Simulation summary

Al4 As2 P1 Sb1 [I-42m] by DFT (LDA) → hole mass (harmonic mean over directions) 0.267 m_e
In4Sn3O12 [P1] by MVS → median energy of the optical transitions 9.556 eV
Al3 Ni5(100) [Pbam], 7.4 Å slab by r²SCAN-L → density of states within about 0.2 eV of the Fermi level 0.589 states/eV per atom
Ag1 Al1 Ga1 Li1 S4 [I-4] by DFT-r2SCAN → formation energy -1.1 eV per atom
Be1 Sb2 Sn1(110) [I-42d], 10.7 Å slab by v2-sregTM → ionization potential 4.7 eV
Ba2 Ga3 Si1(11-20) [P-6m2], 6.5 Å slab by DFT-r2SCAN → density of states within about 0.2 eV of the Fermi level 0.675 states/eV per atom
MgHg3Te4 [R3m] by DFT-HSE06 (remark: doubtful: it includes the strain energy of another functional's geometry) → formation energy -0.5 eV per atom
Ag8 Ni1 [I4/mmm], neutral O_i, supercell size: 27 atoms, reference: pure elements by DFT-PBEsol → formation energy 0.1 eV
Fe1 Ru5 Sc6 [Immm], neutral Sc_Ru (site 2 of 3), 24 atoms/cell by MGGAC → density of states within about 0.4 eV of the Fermi level 0.599 states/eV per atom, spin polarisation near the Fermi level -14.40 %, net spin moment of the cell 2.859 μB, largest spin moment on one atom 2.188 μB
Al1 Pd2 Sb1 Zr2(110) [I-42d], 4.4 Å slab by DFT-HSE06 (remark: doubtful: it includes the strain energy of another functional's geometry) → surface energy 1.7 J/m²
CsGaSe2 [C2], neutral Cs vacancy, 32-atom cell, from the pure elements by PET-OMat-S+D3(BJ) (machine-learned potential) (remark: doubtful) → formation energy 3.1 eV
Cd1 Mg6 S8 Zn1 [P4/mmm], Bi_S (next to 6 Mg), 1 of 16 replaced by r²SCAN+D3(BJ) (remark: doubtful) → net spin moment of the cell 0.333 μB, largest spin moment on one atom 0.110 μB
Cu4 Ge1 Si1 Te6 [Cm] by DFT-r2SCAN → density 5.867 g/cm³, mean distance to the nearest neighbour 2.548 Å, lattice constant a 7.289 Å, lattice constant b 12.58 Å, lattice constant c 7.287 Å, β of the conventional cell 108.3 °
Rh2 Ru1(11-20) [P-3m1], 5.3 Å slab by optB86b-vdW (remark: doubtful) → density of states within about 0.2 eV of the Fermi level 1.742 states/eV per atom
BaCa2Mg2Sn2 [R-3m], (10-11) surface, 8.7 Å film by DFT-PBEsol → mean distance to the nearest neighbour 3.126 Å, distance between the film's outermost nuclei 7.727 Å, shortest distance between two atoms 2.964 Å
F6 Fr2 Ru1 [P-3m1], neutral Ru_i, supercell size: 27 atoms, reference: pure elements by DFT-r2SCAN (remark: doubtful: the reference from which the result counts may be unsound) → formation energy 4.3 eV
Au1 Pd1 Sb2(10-10) [P-3m1], 14.7 Å slab by DFT-r2SCAN → density of states within about 0.2 eV of the Fermi level 0.443 states/eV per atom
TiTa6Nb2 [P-3m1], (11-20) surface, 9.2 Å film by DFT-HSE06 (remark: doubtful) → density of states within about 0.2 eV of the Fermi level 0.989 states/eV per atom
Co1 Cu3 [C2/m] by DFT-r2SCAN → formation energy 0.1 eV per atom
Al3 Ge2 La3 Rh1 [P31m], neutral v_La, supercell size: 27 atoms, reference: pure elements by r²SCAN+SOC → formation energy 3.4 eV
Nd1 P5 [P21/m] by DFT-PBEsol → lattice constant b 9.528 Å, shortest distance between two atoms 2.204 Å
Ca2MgZnBi4 [I-4m2], neutral O interstitial, 32-atom cell by WC → density of states within about 0.4 eV of the Fermi level 0.222 states/eV per atom
Mo1 Te8 Ti2 Zr1 [P2/m], sheet, thickness 1 layer by DFT (LDA) (remark: not the ground state; doubtful: the run may have ended in a false, metastable or unconverged electronic or spin state) → net magnetic moment 0.0 μB per atom
In2 Ir1 O6 [Pnnm] by DFT-PBEsol → calculated band gap 0.0 eV